am-InGaZnO₄, O atom (bonded to 1 In and 3 Ga; 2.49 Å from the defect) at interstitial H (charge +1; as a hydroxyl; nearest metals Ga at 2.5 Å, Zn at 2.5 Å, Zn at 2.7 Å, Ga at 2.7 Å and Ga at 2.8 Å) by DFT (r2SCAN) (remark: not checked against measurements; a learned potential made the glass; includes a lasting rearrangement of the glass; without the cell's charged background, about 0.2 eV higher per unit of positive charge; with the core hole its sign may differ) → initial-state O 1s binding-energy shift (relative to its element's mean in the defect-free film) 0.23 eV, initial-state O 1s binding-energy shift (relative to the same atom without the defect) 0.49 eV
amorphous ternary oxide containing indium and zinc in a mole ratio of 1 to 5, In atom (bonded to 5 O; 3.38 Å from the defect) at interstitial H (charge -1; as a hydroxyl; nearest metals Zn at 2.4 Å, Zn at 2.4 Å, Zn at 2.6 Å, Zn at 2.8 Å and Zn at 2.9 Å) by DFT (r2SCAN) (remark: such values missed their lab check, which had only other elements; a learned potential made the glass; it may ionize in a larger cell; metals trap two of the electrons, and in HSE06 such forms are almost never as stable as charge +1; includes a lasting rearrangement of the glass; the sign means little, as η is near 1) → quadrupole coupling C_Q of ¹¹⁵In 247 MHz, field-gradient asymmetry η 0.95
bond scission of adsorbed CHCHCHCHCHCH that gives CHCHCHCHCHC* and H* on nickel (111) by rev-vdW-DF2 (remark: not checked against measurements) → reaction energy (each species adsorbed separately) -0.02 eV
hydroxylated (-111) face of monoclinic-phase HfO₂ bearing 2.3 terminal and 2.3 bridging OH groups per square nanometer, surface Hf atom (bonded to 6 O, and to N of the adsorbate; 1.8 Å below the adsorbate-free surface's top heavy atom) beside intact adsorbed NMe3, coverage 0.76 per nm² by HSE06 ΔSCF on r2SCAN+rVV10 geometries (remark: its lab check passed, but had no case like this; its calibration, in a metal, may not carry over; less sure for a transition metal in a compound) → core-level Hf 4f7/2 binding energy (from the vacuum level of the adsorbate-free surface, calibrated to one measured line) 21.18 eV
Al3Lu (Pm-3m), Lu vacancy by RPBE + dilute-defect thermodynamics (remark: the same calculation in r2SCAN missed its lab check on diffusion in compounds) → effective (Arrhenius) formation energy at 300 °C (stoichiometric crystal) 1.10 eV, effective (Arrhenius) formation energy at 300 °C (0.2 at.% excess Al) 0.07 eV, effective (Arrhenius) formation energy at 300 °C (0.2 at.% excess Lu) 2.55 eV
4H-SiC (P63mc), N on C's site next to interstitial O, 4H polytype, charge +1, Cs symmetry, atom: the defect's N, with 4 Si and 1 O as neighbours by DFT (r2SCAN) → on-site force constant (stiffest axis, with all other atoms held) 27.3 eV/Å², on-site force constant (middle axis, with all other atoms held) 25.6 eV/Å², on-site force constant (softest axis, with all other atoms held) 13.8 eV/Å²
a free-standing (001) film of 8 cation layers cut from anatase (I41/amd) TiO2, bare by r2SCAN+rVV10 (remark: not checked against measurements) → spacing between cation layers 1 and 2 (counted from the surface, mean of both faces) 2.318 Å, spacing between cation layers 2 and 3 (counted from the surface, mean of both faces) 2.392 Å, spacing between cation layers 3 and 4 (counted from the surface, mean of both faces) 2.377 Å, spacing between cation layers 4 and 5 (counted from the surface, mean of both faces) 2.372 Å
monoclinic zirconium oxide, lithium interstitial by DFT (r2SCAN) (remark: this charge state isn't settled) → Bader charge of the Li atom (defect charge +1) 0.87 e, Bader charge of the Li atom (defect charge -1) 0.85 e
an O vacancy near the interface of amorphous ZrO2 on amorphous Al2O3, 5.7 Å into the amorphous ZrO2 from interface 1, at a site bonded to 3 Zr by TASK (remark: one site in one model; shallow levels aren't counted; a lower structure may be missing) → stable charge with the Fermi level at the VBM of amorphous ZrO2 2 e, stable charge with the Fermi level at the CBM of amorphous ZrO2 0.00 e
O interstitial in amorphous In-Ga-Zn-O (In:Ga:Zn = 3:1:1), at a site where it rests at charge 0 as a peroxide ion, with O bonded to In at 2.19 Å, In at 2.25 Å, and O bonded to Zn at 2.05 Å, In at 2.23 Å by hybrid DFT (HSE06) (remark: a learned potential made the glass; not checked against measurements, and a related check on crystals missed; a single hole may be bound too weakly; one site in one model) → transition level below conduction band (0/-1) 0.21 eV, transition level above valence band (0/-1) 1.98 eV
the gas-phase oxidative addition IrH(CO)3 + H2 → IrH3(CO)3 by transition-state theory with Eckart tunneling on CCSD(T)//ωB97X-D3(BJ) (remark: the same calculation in ωB97M-V missed its lab check on rates; may be far slower at low pressure; its basis overbinds saddles with such heavy atoms, so the barrier is probably too low) → log10 of the rate constant in cm³ molecule⁻¹ s⁻¹ (100 °C, high-pressure limit) -11.5, log10 of the rate constant in cm³ molecule⁻¹ s⁻¹ (200 °C, high-pressure limit) -11.2, log10 of the rate constant in cm³ molecule⁻¹ s⁻¹ (300 °C, high-pressure limit) -11.0, log10 of the rate constant in cm³ molecule⁻¹ s⁻¹ (400 °C, high-pressure limit) -10.9
AlN (aluminium nitride), iron at the aluminum position, in its lowest form at each charge by hybrid DFT (HSE06) (remark: not checked against measurements) → transition level above valence band (+1/0) 0.43 eV, pressure coefficient of the transition level's height above the valence band (+1/0) 9 meV/GPa, pressure coefficient of the transition level's depth below the conduction band (+1/0) 35 meV/GPa
aniline adsorbed on β-Si3N4(0001) with 6.0 F and 6.0 NH per nm², coverage 0.67 per nm², intact by r2SCAN+rVV10 → shortest hydrogen bond (N-H···N, from the surface's H to the acceptor) 2.08 Å
2H-molybdenum(IV) sulfide (P6₃/mmc), fluorine-hydrogen pair (F_S–Hᵢ), 2H polytype, at the measured lattice, charge 0, Cs symmetry, atom: the defect's F, with 1 H, 2 Mo and 2 S as neighbours by DFT (r2SCAN) → single-atom (Einstein) wavenumber (stiffest axis, with all other atoms held) 354 cm-1, single-atom (Einstein) wavenumber (middle axis, with all other atoms held) 338 cm-1, single-atom (Einstein) wavenumber (softest axis, with all other atoms held) 314 cm-1
V_In with 3 added H near the a-HfO₂/a-In₃GaZn₂O₈ interface, 3.2 Å into the amorphous In3GaZn2O8 from interface 1 by hybrid DFT (HSE06) (remark: one site in one model; not checked against measurements) → binding energy (positive if bound) relative to 3 free H atoms (Fermi level at mid-gap of amorphous In3GaZn2O8) 13.28 eV, binding energy (positive if bound) relative to 3 free H atoms (Fermi level at the CBM of amorphous In3GaZn2O8) 11.10 eV
the gas-phase dissociation CH2ClI → CH2I + Cl by CCSD(T)//ωB97X-D3(BJ) (remark: not checked against measurements) → bond dissociation energy at 0 K 3.31 eV
hexagonal La₂O₃(0001) surface with a hydroxyl density of 10.0 OH/nm², reaction O-H* + HfCl4 → O-HfCl3* + HCl, 1.20 nm² cell, gas at 10 Pa by transition-state theory on r2SCAN+rVV10 (remark: this method missed its lab check on sticking probabilities; a higher saddle may lie on the way; includes a rearrangement of the surface; other bonds change too; the saddle may be that of another motion; the slab has a lower form; the surface has many forms, and lower ones may exist; with estimated vibrations) → Arrhenius activation energy of the reaction from the adsorbed state (250 °C) 1.37 eV, log10 of the prefactor of the reaction from the adsorbed state in s⁻¹ (250 °C) 12.9, log10 of the rate constant of the reaction from the adsorbed state in s⁻¹ (250 °C) -0.4
amorphous oxide with a metal composition of In:Ga:Zn = 3:2:1, O atom (bonded to 3 In; 1.79 Å from the defect) at interstitial H (charge +1; as a hydroxyl; nearest metals In at 2.5 Å, In at 2.7 Å, In at 2.7 Å, In at 2.9 Å and Ga at 2.9 Å) by LAK on r2SCAN geometries (remark: such values missed their lab check; a learned potential made the glass) → quadrupole coupling C_Q of ¹⁷O 4.50 MHz
Si₃₂C₁₆O₄₈H₃₂ model of organosilicate glass (SiCOH) in which one bridge in four is CH₂, reaction Si-O + H2O → Si-OH + H-O of one molecule with one Si-O bond, at the bond with the lowest transition state found by rev-vdW-DF2 on r2SCAN+rVV10 geometries (remark: barely checked against measurements; the glass is a bond-switching model; probably about 0.2 eV too low, to judge by coupled cluster on molecules) → activation barrier (from the molecule's lowest state beside the bond) 1.26 eV
GeH(GeH₃)₂-H in water, before any attack on the bond shown by the dash by ωB97M-V/SMD//B3LYP-D4 → Ge-H Wiberg bond order (bond to the leaving group) 0.97, intrinsic atomic orbital charge on the central Ge 0.15 e, intrinsic atomic orbital charge on the leaving H -0.08 e, HOMO energy -9.348 eV, LUMO energy (may be a diffuse state) 1.337 eV
Gd substituting for Hf paired with an O vacancy at the 180° domain wall on (010) in polar orthorhombic (Pca2₁) HfO₂, with the tetragonal pattern kept and the polar layers in register, charge +1, defect at (0, 0, 0) and (0.25, -0.25, -0.25) of the non-polar parent's cell, 3-fold O site, one defect per 53 Å² of wall by r2SCAN on r2SCAN+rVV10 geometries (remark: not checked against measurements; the defect's form is only metastable; uncorrected for its images' field, which can attract the wall; the defect changes its form as the wall passes) → size of its energy difference between the two domains 0.167 eV
polar orthorhombic (Pca21) ZrO2 with uncompensated vacancies on 6.25% of the O sites, stress-free, Zr32O60 cell, uniform polarization reversal with oxygen crossing the cation planes, through Pbcm by r2SCAN+rVV10 (remark: this method missed its lab check; real films switch at far lower fields) → intrinsic coercive field from the path's steepest slope (forward) 10.1 MV/cm, intrinsic coercive field from the path's steepest slope (backward) 9.9 MV/cm
cubic Au₂ScAl (Fm-3m), r2SCAN structure by DFT (r2SCAN) → ballistic conductance per area (across the (001) plane) 0.689 ×10¹⁵ S/m², ballistic conductance per area (across the (110) plane) 0.717 ×10¹⁵ S/m², ballistic conductance per area (across the (111) plane) 0.764 ×10¹⁵ S/m²
amorphous oxide with a metal composition of In:Ga:Zn = 1:1:2, O atom (bonded to 2 Ga and 1 Zn at 1.89 to 2.03 Å), defect-free, quenched sample 5 by LAK on r2SCAN geometries (remark: such values missed their lab check; a learned potential made the glass) → quadrupole coupling C_Q of ¹⁷O 4.56 MHz
amorphous oxide with a metal composition of In:Ga:Zn = 3:1:2, In atom (bonded to 6 O; 2.36 Å from the defect) at an O vacancy holding one H (charge -1; as H on metal; the missing O was bonded to 2 In, 1 Ga and 1 Zn; nearest metals Zn at 1.9 Å, Ga at 2.0 Å, In at 2.1 Å, In at 2.4 Å and Ga at 3.4 Å) by LAK on r2SCAN geometries (remark: such values missed their lab check, which had only other elements; a learned potential made the glass; it may ionize in a larger cell; metals trap two of the electrons, and in HSE06 such forms are almost never as stable as charge +1) → quadrupole coupling C_Q of ¹¹⁵In 184 MHz
bare TiN(100), RuO4 adsorbed on a full inhibitor layer of ethanethiol (bound by EtSH → C2H5S* + ½ H2; 5.0 per nm²), 1.78 nm² cell, gas at 10 Pa by transition-state theory on rev-vdW-DF2//r2SCAN+rVV10 (remark: not checked against measurements; the adsorbed precursor is ionized, so this holds only at about one per cell; with estimated vibrations) → log10 of the equilibrium fractional coverage by the intact molecule, ignoring reactions (250 °C) -6.7
reaction N2H4* → 2 NH2* on Ru(0001) precovered with 1.3 PhEt per nm², 1.59 nm² cell, PhEt: ethylbenzene by rev-vdW-DF2 (remark: not checked against measurements) → reaction energy (each species adsorbed separately) -1.70 eV
clean W(110), reaction Hf(NMe2)4 → Hf(NMe2)3* + NMe2* (Hf(NMe2)4 = tetrakis(dimethylamido)hafnium) at a full inhibitor layer of pyrrole (bound by pyrrole → C4H4N* + ½ H2; 4.7 per nm²), 1.48 nm² cell, gas at 10 Pa by transition-state theory on optB88-vdW//r2SCAN+rVV10 (remark: not checked against measurements; from a constrained structure, not a true saddle; the final products' energy is unknown; with estimated vibrations) → log10 of the net rate per site in s⁻¹, ignoring competing reactions (150 °C) -50.1, log10 of the net rate per site in s⁻¹, ignoring competing reactions (250 °C) -41.9, log10 of the net rate per site in s⁻¹, ignoring competing reactions (350 °C) -36.3
Ge (Fd-3m), in tension along [111], other stresses relaxed by DFT (r2SCAN) → transverse strain (perpendicular to the load and to [1-10], at 1% tensile strain) -0.1 %, transverse strain (perpendicular to the load and to [1-10], at 2.5% tensile strain) -0.3 %, transverse strain (perpendicular to the load and to [1-10], at 5% tensile strain) -0.6 %, transverse strain (perpendicular to the load and to [1-10], at 7.5% tensile strain) -0.8 %, transverse strain (perpendicular to the load and to [1-10], at 10% tensile strain) -1.0 %, transverse strain (perpendicular to the load and to [1-10], at 12.5% tensile strain) -1.1 %
SiO₂ (amorphous, dried, strained exposed Si, 1.4 free OH/nm²), reaction [C6H6N]* + Ru(tmm)(CO)3 → [C6H6N]Ru(tmm)(CO)2* + CO (Ru(tmm)(CO)3 = tricarbonyl(trimethylenemethane)ruthenium) at a full inhibitor layer of aniline (bound by aniline → C6H6N* + H*; 1.4 per nm²), 1.45 nm² cell by optB88-vdW//r2SCAN+rVV10 (remark: not checked against measurements; one patch of a glass that a learned potential made; the slab has a lower form) → reaction energy (from the separated reactants to the adsorbed products) 0.57 eV, reaction energy (from the separated reactants to the separated products) 0.84 eV
gas-phase reaction SiEt(NMe2)3 → Si(NMe2)3 + Et by r2SCAN-D4//PBE0-D3(BJ) → bond dissociation enthalpy at 298 K 329.5 kJ/mol
N₂H₄ adsorbate on the clean (111) surface of platinum, coverage 0.94 per nm², intact by r2SCAN+rVV10 → deformation energy of the surface 0.05 eV, deformation energy of the adsorbate 0.17 eV, interaction energy of the deformed adsorbate and surface -1.93 eV, nonlocal dispersion term of the adsorption energy -0.29 eV, zero-point energy change on adsorption 0.09 eV, highest harmonic wavenumber of the adsorbate 3491 cm-1